formula & space group & case & method & remark & result \\
\hline
BiNaF2Br2 & P4mm, tetragonal & +2% biaxial strain in the (001) plane & GGA-PBEsol & - & energy relative to the unstrained cell 3.180 meV/atom; mean in-plane stress, positive in tension 1.289 GPa \\
GaP & - & +0.8% equibiaxial strain in (001) & GGA-PBE & - & energy relative to the unstrained cell 0.991 meV/atom; mean in-plane stress, positive in tension 1.038 GPa \\
Ga$_{6}$ZnSiN$_{8}$ & P$\bar{4}$2m & sheared by +3.6% between the [110] and [001] axes & GGA-PBEsol & - & energy relative to the unstrained cell 6.716 meV/atom; shear stress 5.372 GPa \\
SiGe & Cm & -3% axial strain in the [100] direction & GGA-PBEsol & - & energy relative to the unstrained cell 10.62 meV/atom; uniaxial stress, positive in tension -4.871 GPa \\
GaIn$_{4}$PAs$_{4}$ & R3m & +2.4% [0001] uniaxial strain, lateral dimensions fixed & PET-OMat-S (machine-learned potential) & - & energy relative to the unstrained cell 5.153 meV/atom; uniaxial stress, positive in tension 2.392 GPa \\
Sn2Si3Ge5 & Imm2 & +2% biaxial strain in the (001) plane & GGA-PBE & - & energy relative to the unstrained cell 6.483 meV/atom; mean in-plane stress, positive in tension 2.099 GPa \\
Pb$_{6}$OTe$_{5}$ & C2/m & -2.4% equibiaxial strain in (001) & PET-OMat-S (machine-learned potential) & - & energy relative to the unstrained cell 4.756 meV/atom; mean in-plane stress, positive in tension -0.978 GPa \\
SnSi$_{2}$Ge$_{3}$ & C222 & -2% equibiaxial strain in (001) & GFN1-xTB (tight binding) & - & energy relative to the unstrained cell 6.163 meV/atom; mean in-plane stress, positive in tension -2.043 GPa \\
Li$_{7}$SbO$_{6}$ & R3 & sheared by +1.2% between the [1$\bar{1}$00] and [11$\bar{2}$0] axes & PET-OMAD-S+D3(BJ) (machine-learned potential) & - & energy relative to the unstrained cell 0.245 meV/atom; shear stress 0.683 GPa \\
cubic Rb$_{2}$SiF$_{6}$ & - & +0.5% axial strain in the [001] direction & r²SCAN & - & energy relative to the unstrained cell 0.035 meV/atom; uniaxial stress, positive in tension 0.117 GPa \\
InScO$_{3}$ & R3c & +1.2% equibiaxial strain in (0001) & GGA-PBEsol & - & energy relative to the unstrained cell 3.393 meV/atom; mean in-plane stress, positive in tension 3.853 GPa \\
RuZrSr$_{2}$O$_{6}$ & C2/m & -0.8% axial strain in the [001] direction & SevenNet-0 (machine-learned potential) & - & energy relative to the unstrained cell 0.472 meV/atom; uniaxial stress, positive in tension -1.376 GPa \\
ZrPI & - & 2D sheet, strained +1% along both in-plane axes & PET-MAD-S 1.6 (machine-learned potential) & - & energy relative to the unstrained cell 1.987 meV/atom; mean in-plane stress, positive in tension 0.701 N/m \\
Cu3In5 & Pm & -1.5% biaxial strain in the (001) plane & PET-OMat-S (machine-learned potential) & - & energy relative to the unstrained cell 1.704 meV/atom; mean in-plane stress, positive in tension -0.888 GPa \\
NbTiO$_{4}$ & Pmn2$_{1}$ & +2.4% equibiaxial strain in (100) & SevenNet-l3i5 (machine-learned potential) & - & energy relative to the unstrained cell 12.40 meV/atom; mean in-plane stress, positive in tension 6.967 GPa \\
Sn$_{2}$CuAg$_{5}$ & Pmm2 & -1.5% axial strain in the [100] direction & GGA-PBE & doubtful & energy relative to the unstrained cell 1.318 meV/atom \\
Bi$_{3}$TeSe$_{2}$ & P$\bar{3}$m1 & (0001) plane strained biaxially by +3%, remaining dimensions unchanged & PET-OMat-S+D3(BJ) (machine-learned potential) & - & energy relative to the unstrained cell 13.87 meV/atom; mean in-plane stress, positive in tension 2.383 GPa \\
CuPdCoFe & Pmmm & +1.5% equibiaxial strain in (001) & EAM (force field) & doubtful: it relaxed to a cell whose proportions differ from the given one's by over 8% & energy relative to the unstrained cell 1.646 meV/atom; mean in-plane stress, positive in tension 1.306 GPa \\
SiO$_{2}$ & Ima2 & +1.5% equibiaxial strain in (001) & PBE+D3 & - & energy relative to the unstrained cell 2.526 meV/atom; mean in-plane stress, positive in tension 1.855 GPa \\
NiCoHfSi$_{2}$ & I$\bar{4}$m2 & (001) plane strained biaxially by +2.4%, remaining dimensions unchanged & PET-OMat-S (machine-learned potential) & - & energy relative to the unstrained cell 17.02 meV/atom; mean in-plane stress, positive in tension 7.841 GPa \\
Nb$_{2}$Sr$_{2}$O$_{7}$ & Cmc2$_{1}$ & -0.5% equibiaxial strain in (100) & r²SCAN & - & energy relative to the unstrained cell 0.480 meV/atom; mean in-plane stress, positive in tension -0.816 GPa \\
Fe7Co & Im-3m & -3% uniaxial strain along [110], other dimensions held & MEAM (force field) & - & energy relative to the unstrained cell 11.70 meV/atom; uniaxial stress, positive in tension -11.09 GPa \\
Mo$_{2}$W$_{2}$Nb & Cm & +3.6% equibiaxial strain in (001) & PET-MAD-S 1.6 (machine-learned potential) & - & energy relative to the unstrained cell 44.51 meV/atom; mean in-plane stress, positive in tension 12.08 GPa \\
Zn$_{4}$MgO$_{5}$ & R3m & (0001) plane strained biaxially by +1%, remaining dimensions unchanged & SevenNet-0 (machine-learned potential) & - & energy relative to the unstrained cell 2.249 meV/atom; mean in-plane stress, positive in tension 2.856 GPa \\
B20 CoSi & - & -1% axial strain in the [001] direction & GGA-PBE & - & energy relative to the unstrained cell 1.026 meV/atom; uniaxial stress, positive in tension -2.990 GPa \\
Ga$_{2}$AsSb & Pmm2 & (100) plane strained biaxially by +2.4%, remaining dimensions unchanged & GGA-PBE & - & energy relative to the unstrained cell 11.26 meV/atom; mean in-plane stress, positive in tension 2.770 GPa \\
TiZrO$_{4}$ & I$\bar{4}$m2 & -3% equibiaxial strain in (001) & MACE-MPA-0+D3(BJ) (machine-learned potential) & - & energy relative to the unstrained cell 19.33 meV/atom; mean in-plane stress, positive in tension -7.850 GPa \\
SnSi$_{3}$C$_{4}$ & P3m1 & +2.25% equibiaxial strain in (0001) & GFN1-xTB (tight binding) & - & energy relative to the unstrained cell 17.42 meV/atom; mean in-plane stress, positive in tension 10.13 GPa \\
ZrTiS$_{4}$ & P3m1 & -0.75% axial strain in the [11$\bar{2}$0] direction & PBE+D3(BJ) & - & energy relative to the unstrained cell 0.535 meV/atom; uniaxial stress, positive in tension -1.014 GPa \\
LaYAl2O6 & R32 & +2% uniaxial strain along [0001], other dimensions held & r²SCAN & - & energy relative to the unstrained cell 4.895 meV/atom; uniaxial stress, positive in tension 7.696 GPa \\
RbTl$_{5}$Cl$_{5}$Br & Pmmm & -0.8% equibiaxial strain in (001) & GGA-PBE & - & energy relative to the unstrained cell 0.379 meV/atom; mean in-plane stress, positive in tension -0.213 GPa \\
Ti$_{2}$SrBaO$_{6}$ & Pmm2 & -1% equibiaxial strain in (100) & rigid-ion Morse (force field) & doubtful & energy relative to the unstrained cell 1.839 meV/atom; mean in-plane stress, positive in tension -2.384 GPa \\